intermetallic ScAl (Pm-3m, no. 221), Cl_i migration, at the energy maximum along the 3D migration pathway, 1 Al and 2 Sc around Cl, host Al pushed off regular sites by DFT-r2SCAN -> minimum Cl-Al distance 2.19 Å, minimum Cl-Sc distance 2.42 Å, Cl–vacancy distance (vacancy on the nearest ideal Al site) 1.11 Å, jump length λ of the chlorine atom 2.38 Å
amorphous In-Ga-Zn oxide (In:Ga:Zn = 3:1:1), In atom (neighbours O at 2.04, 2.11, 2.15, 2.17, 2.24 and 2.25 Å; nearest metal Zn at 2.91 Å; 3.69 Å from the defect) at interstitial H (charge 0; as H on metal; nearest metals Zn at 1.7 Å, In at 1.9 Å, In at 3.4 Å, In at 3.5 Å and Zn at 3.6 Å) by HSE06 on r²SCAN geometries (remark: a learned potential made the glass; the structure isn't a minimum in HSE06; this form is never the stable one in HSE06) -> local s spin magnetization inside the PAW sphere -0.002 electrons, p component of the local spin magnetization in the PAW sphere -0.003 electrons, local d spin magnetization in the PAW sphere 0.001 electrons
supported cluster of 2 palladium atoms on bare β-Mo2N(001) by DFT-PBEsol (remark: the same calculation in r2SCAN+rVV10 missed its lab check; reactions weren't searched for, so a lower one may exist) -> ΔE (surface-bond-breaking vs lowest-energy intact configuration) -0.34 eV
bare RuAl(110), F atom (bonded to Ta; F-Ta 1.88 Å) of intact adsorbed TaF5, coverage 1.00 per nm² by r²SCAN on r²SCAN+rVV10 geometries (remark: a charge-transfer final state, so the main line may lie higher) -> atoms-in-molecules (AIM) charge on F with the core vacancy present and its charge counted 0.03 e, screening electrons gained by the adsorbate with the core hole (Bader count, which overstates charge transfer) 0.76
HfO2 (Pca21), Ta on Hf's site, net spin 0 μB at charge +1 and 1 μB at charge 0 by r²SCAN + one-dimensional multiphonon theory with HSE06 coupling (remark: from an extrapolated curve; other routes probably dominate; near or past the s-wave limit, so it only shows fast capture; such values missed their lab check badly, and real capture can be far faster) -> electron capture cross section by direct multiphonon emission at 300 K for the defect in charge state +1 3.5e-14 cm²
α-quartz SiO2(0001) with 9.7 × 10¹⁴ F atoms/cm², etch step (*O)2SiF2 + CF4(g) → (*O)SiF3 + *OCF3 (CF4 breaking the Si-O back bond), cell area 1.44 nm² by r²SCAN+rVV10 -> ΔZPE‡ (relative to the adsorbed state) 0.00 eV, zero-point vibrational energy (ZPVE) contribution to the transition state energy relative to isolated reactants 0.01 eV, zero-point contribution to the adsorption energy of the reactant 0.01 eV, zero-point vibrational energy (ZPVE) contribution to the reaction energy from isolated reactants to product 0.04 eV
thermal (plasma-free) ALD of Mo on Mo(321), MoOCl4 + Si2H6 chemistry, doses: 10 Pa for 2 s then 100 Pa for 10 s, with 5 s purges by a mean-field microkinetic model on optB88-vdW//rev-vdW-DF2 (worse than guessing on published processes) (remark: this model missed its lab check; every site acts as a step edge in the model; saturation is unsure, as dense layers rebuild the surface; no growth of Mo, with solid SiO2 favoured; that may be false, as this functional puts deposition too far uphill) -> net GPC (Mo, 100 °C) -0.013 atoms/nm², net GPC (Mo, 200 °C) 0.00 atoms/nm², net GPC (Mo, 300 °C) 0.00 atoms/nm², net GPC (Mo, 400 °C) 0.00 atoms/nm²
non-crystalline In-Ga oxide of metal composition In:Ga = 1:2, O atom (bonded to 3 Ga; 3.16 Å from the defect) at an O vacancy (charge 0; the missing O was bonded to 1 In and 2 Ga; nearest metals Ga at 1.6 Å, Ga at 1.8 Å, In at 2.2 Å, Ga at 3.2 Å and Ga at 3.5 Å) by DFT-r2SCAN (remark: not checked against measurements; a learned potential made the glass; with the core hole its sign may differ) -> initial-state contribution to the O 1s binding energy shift from the average over O atoms in the defect-free film 0.11 eV, O 1s binding energy shift without final-state effects, relative to the same atom in the absence of the defect 0.16 eV
otherwise hydrogen-covered (000-1) face of 4H-SiC, reaction CH3* + H* → CH2* + H2(g) (elimination from an adsorbed fragment; the group's H leaves with the other site's H) at two neighbouring top atoms (C-CH3 and C-H), cell area 0.98 nm² by HSE06-D3(BJ)//r²SCAN+rVV10 (remark: not checked against measurements) -> ΔE_rxn (to separated products) 4.21 eV, reaction energy (to the adsorbed products, before desorption) 4.12 eV, ΔE for desorption of the volatile product 0.09 eV
elementary step CHC* → CH* + C* on NiAl(110) with mixed Al/Ni termination by rev-vdW-DF2 (remark: the saddle has no imaginary mode on a rigid slab) -> breaking C–C bond length in the transition state 2.28 Å, Bader charge on the adsorbate in the transition state (net) -2.88 e, ΔE_ZPE‡ for the forward reaction -0.06 eV
NH2/OH/NH-terminated amorphous Si2N2O (1.7, 3.4 and 3.4 groups/nm², respectively), reaction NH2* + BuSH → SBu* + NH3 (BuSH = butanethiol), at a gas pressure of 10 Pa, in a 1.18 nm² simulation cell by transition-state theory on r²SCAN+rVV10 (remark: this method missed its lab check on sticking probabilities; its edge-sharing tetrahedra may be unusually reactive; one patch of a glass that a learned potential made; the slab has a lower form) -> log₁₀ of the net reaction rate per surface site (s⁻¹) at 150 °C, side reactions ignored -8.1, log₁₀ of the net reaction rate per surface site (s⁻¹) at 250 °C, side reactions ignored -6.9, log₁₀ of the net reaction rate per surface site (s⁻¹) at 350 °C, side reactions ignored -6.0, log₁₀ of the net reaction rate per surface site (s⁻¹) at 450 °C, side reactions ignored -5.3
wurtzite cadmium(II) sulfide, Fe incorporated on the Cd sublattice (FeCd) by DD-RSH-CAM -> distance between Fe and its nearest neighbor S in the +1 charge state 2.34 Å, off-center distance of the Fe dopant, charge state +1 0.01 Å, distance between Fe and its nearest neighbor S in the 0 charge state 2.42 Å, off-center distance of the Fe dopant, charge state 0 0.01 Å
hydroxylated (-111) surface of monoclinic ZrO2 with 4.5 bridging OH groups per nm², F atom (bonded to Zr of the surface; accepting an H bond from O; one of 2 alike) of reacted F2 (split into 2 × F (on Zr)), adsorbed at a surface density of 0.75 × 10¹⁴ per cm² by PBEsol ΔSCF on r²SCAN+rVV10 geometries (remark: its lab check passed, but had no case like this; other products may be lower) -> E_B(F 1s) (adsorbate-free surface E_vac = 0, calibrated to one experimental line) 688.54 eV
F interstitial at the Σ5 (210)/[001] symmetric tilt GB in NiSi2 (fluorite structure), one solute per 1.30 nm² of boundary area by DFT-r2SCAN (remark: not checked against measurements) -> E_seg,min (bulk interstitial reference in NiSi2, negative = bound) -2.13 eV
Pt(MeCp)Me3 adsorbed on bare Si0.5Ge0.5(100), with buckled dimers (p(2×2)), adsorbed without dissociation, 0.82/nm² by ωB97M-V//r²SCAN+rVV10 (remark: the same calculation in r2SCAN+rVV10 missed its lab check; partly dissociated, with a bond stretched by over 18%; one random arrangement of the alloy; at best metastable, as a reacted form is lower in r2SCAN+rVV10) -> E_ads (negative for stable adsorption) -2.00 eV
tetragonal rutile stannic oxide, Na incorporated on the Sn sublattice (NaSn), defect charge -3, concentration 1e20 cm⁻³, carrier-phonon scattering not included by PBEsol (partly with r²SCAN force constants) + T-matrix and Boltzmann transport (remark: the same calculation in r2SCAN missed its lab check on dopants that give free carriers; the change in the bonds probably reaches beyond the atoms calculated) -> avg. phonon-defect scattering rate (ΔM only, f = 1.5 THz) 0.54 ns⁻¹, avg. phonon-defect scattering rate (ΔM only, f = 2 THz) 1.8 ns⁻¹, avg. phonon-defect scattering rate (ΔM only, f = 3 THz) 11 ns⁻¹, avg. phonon-defect scattering rate (ΔM only, f = 4 THz) 36 ns⁻¹, avg. phonon-defect scattering rate (ΔM only, f = 6 THz) 49 ns⁻¹, avg. phonon-defect scattering rate (ΔM only, f = 8 THz) 62 ns⁻¹
clean Ru(0001), reaction HfCp(NMe2)3 → C11H22HfN3* + H* (by C-H scission; HfCp(NMe2)3 = (cyclopentadienyl)tris(dimethylamido)hafnium) at a full inhibitor layer of benzenethiol (bound by PhSH → C6H5* + S* + ½ H2; 1.9 per nm²), less one molecule per cell,, at a gas pressure of 10 Pa, in a 1.57 nm² simulation cell by transition-state theory on optB88-vdW//r²SCAN+rVV10 (remark: not checked against measurements; with estimated vibrations) -> E_a(from adsorbed state, 250 °C) in the Arrhenius rate law 0.70 eV, log10 of the rate constant from the adsorbed state in s⁻¹ at 250 °C 6.3, common logarithm of the rate coefficient for the reverse process (per second) at 250 °C 6.0, log10 of the reaction probability per impingement at T = 250 °C 0.0
SiH3F* on Si-terminated Mo5Si3(110) by detailed balance with unit sticking on RPBE//rev-vdW-DF2 (remark: the same calculation in rev-vdW-DF2 missed its lab check on binding energies) -> log10 k_des (s⁻¹) at 200 °C 10.1, log10 k_des (s⁻¹) at 300 °C 11.2, log10 k_des (s⁻¹) at 400 °C 11.9
silicon-I, interstitial Ir (Ir_i), charge 0, spin 1/2, about Cs symmetry, nucleus: Si with 4 Si at 2.35 to 2.36 Å, 8.12 Å from the atom with the most spin, mean of 2 alike by PBEsol on HSE06 geometries (remark: the isotropic part lacks core polarization) -> isotropic hyperfine constant a(²⁹Si) -13.6 MHz, anisotropic ²⁹Si hyperfine constant b (A∥ = a + 2b) -1.36 MHz
gas-phase reaction La(OiPr)3 + NH3 → La(NH2)(OiPr)2 + iPrOH by ωB97M(2)//PBE0-D3(BJ) (remark: not checked against measurements; the saddle lies below the separated products; the reactants first form a complex; the barrier from the reactants' complex may be much higher) -> enthalpy of activation at 298 K (one step, relative to separated reactants) -6.3 kJ/mol
cleavage of the Ti–O bond by HF in water for the TiF3-OTi(OH)3 cluster model of TiO2, 1 M etchant, 3 more waters treated explicitly, bond from the metal to the incoming group forms first by LC-ωPBE-D3(BJ)/SMD//B3LYP-D4 (remark: this method missed its lab check; no saddle was found, so a constrained structure stands in for it; includes the metal's uptake of water; the metal may hold too few waters; forms with a further bridge, which can be much lower, were left out) -> G_rel(TS2) at 25 °C (Ti–O bond rupture, isolated reactants = 0) -4.2 kJ/mol
bixbyite indium sesquioxide, Au incorporated on the In sublattice (AuIn), most stable configuration of each charge state by DFT-r2SCAN (remark: not checked against measurements) -> relaxation volume of the defect with charge +2, electron chemical potential at the VBM -1.4 Å³, relaxation volume (charge state +2, electron reservoir at the CBM) 9.4 Å³, change in formation energy per unit tensile biaxial strain in the (001) plane for charge state +2 with the Fermi level at the valence band maximum 15 meV/%, strain sensitivity of the defect formation energy under [110] uniaxial tensile stress, signed minimum over orientations (q = +2, Fermi level at VBM) -5 meV/%, maximum strain derivative of the defect formation energy over orientations, uniaxial tension along [110], charge state +2, Fermi level at the VBM 16 meV/%
pair of neutral Sb and I atoms in vacuum, head-on approach along the lowest potential curve found, at the stated c.m. energy by scalar-relativistic PBE0 (remark: not checked against measurements) -> turning-point distance for a collision energy of 1000 eV 0.743 Å, turning-point distance for a collision energy of 3000 eV 0.534 Å
an adlayer of CO on Si-terminated C49-TiSi2(021) (axes a < c < b), 1.36 nm² cell by RPBE//rev-vdW-DF2 (remark: not checked against measurements) -> coverage-averaged adsorption energy at 0.7/nm², per adsorbate, negative when stable -0.69 eV, coverage-averaged adsorption energy at 2.2/nm², per adsorbate, negative when stable -0.69 eV, coverage-averaged adsorption energy at 3.7/nm², per adsorbate, negative when stable -0.70 eV, coverage-averaged adsorption energy at 5.9/nm², per adsorbate, negative when stable -0.66 eV, coverage-averaged adsorption energy at 7.4/nm², per adsorbate, negative when stable -0.64 eV, coverage-averaged adsorption energy at 9.6/nm², per adsorbate, negative when stable -0.45 eV
clean α-Al2O3(0001) surface, Si atom (bonded to H and 3 C) of intact adsorbed SiHMe3, adsorbed at a surface density of 0.73 × 10¹⁴ per cm² by r²SCAN ΔSCF on r²SCAN+rVV10 geometries (remark: its lab check passed, but had no case like this; at best metastable, as a reacted form is lower) -> E_B(Si 2p3/2) (adsorbate-free surface E_vac = 0, calibrated to one experimental line) 106.33 eV
an O vacancy with added N near the interface of amorphous HfO2 on amorphous InGa3Zn2O8, 0.1 Å into the amorphous HfO2 from interface 2 by DFT-HSE06 (remark: one site in one model; a metastable level; the glass itself may hold the carrier; includes a wider rearrangement of the stack; its depth differs with its charge; this method missed its lab check) -> defect level (+4/+3) above E_V of a-InGa3Zn2O8 2.13 eV
reaction HI* + O* → OH* + I* on Ni/Si-terminated NiSi(010) (axes b < a < c) by RPBE//rev-vdW-DF2 (remark: a lower minimum lies just before the saddle) -> transition-state energy relative to the separately adsorbed reactants 0.13 eV
Ga-site Mg paired with Ga-site Hf at the (10-10) 180° domain boundary in GaN (wurtzite), zigzag inversion domain boundary IDB*, charge state 0, defect at fractional coordinates (0.333, 0.667, 0) and (-0.667, -0.333, 0) of the non-polar parent cell, one defect per 99 Å² of wall by LDA on r²SCAN+rVV10 geometries (remark: not checked against measurements) -> binding energy of the defect to the domain wall, positive for attraction 0.164 eV, defect energy offset between the two domains, magnitude 0.000 eV
clean Pt(111), MoCl5 adsorbed on a full inhibitor layer of ethanol (bound by EtOH → C2H5O* + ½ H2; 4.2 per nm²), less one molecule per cell,, at a gas pressure of 10 Pa, in a 1.67 nm² simulation cell by transition-state theory on optB88-vdW//r²SCAN+rVV10 (remark: not checked against measurements; with estimated vibrations) -> log10 of the equilibrium fractional coverage by the intact molecule at 400 °C, ignoring reactions -3.7
amorphous Si3N4 surface with 4.3 NH2 nm⁻² and 4.3 NH nm⁻², reaction N-H* + HfCp(NMe2)3 → N-Hf(C5H5)(NMe2)2* + HNMe2 (HfCp(NMe2)3 = (cyclopentadienyl)tris(dimethylamido)hafnium) at a full inhibitor layer of CF3COOH (bound by CF3COOH + NH2* → C2O2F3* + NH3; 3.4 per nm²), less one molecule per cell,, at a gas pressure of 10 Pa, in a 1.16 nm² simulation cell by transition-state theory on HSE06-D3(BJ)//r²SCAN+rVV10 (remark: not checked against measurements; an unconfirmed saddle; its edge-sharing tetrahedra may be unusually reactive; one patch of a glass that a learned potential made; the slab has a lower form; with estimated vibrations) -> log₁₀ of the net reaction rate per surface site (s⁻¹) at 150 °C, side reactions ignored -16.7, log₁₀ of the net reaction rate per surface site (s⁻¹) at 250 °C, side reactions ignored -14.7, log₁₀ of the net reaction rate per surface site (s⁻¹) at 350 °C, side reactions ignored -13.4
acetylacetone (enol) adsorbed on hydroxylated β-Ga2O3(010), with 5.8 terminal OH and 5.8 bridging OH per nm², coverage 0.73 per nm², reacted: split into C5H7O2 (on Ga) and H (on O), 1 O-H bond opened by HSE06-D3//r²SCAN+rVV10 (remark: not checked against measurements; other products may be lower) -> adsorption energy of the reacted state relative to the gas-phase molecule (negative if exothermic) -1.16 eV
H interstitial inside the layer of free-standing monolayer 1T-PtSe2 by DFT-HSE06 (remark: such sites, shapes and spins missed their lab check) -> Bader charge of the H atom in charge state 0 0.00 e, total spin moment, charge state -1 0.0 Bohr magnetons, shortest H–Pt interatomic distance at charge -1 1.63 Å, Bader charge of the H atom in charge state -1 0.08 e